At the r2SCAN+rVV10 level, Gd-substituted m-phase HfO2 (P21/c) with a Gd cation fraction of 6.25% and a compensating O-vacancy fraction of 1.56% (lattice-matched to the polar phase's (001) plane under +3% biaxial strain, own minimum-energy orientation, cation disorder from a single Hf30Gd2O63 SQS) shows an in-plane film stress, averaged over the two in-plane directions (tensile > 0) of 3.7 GPa.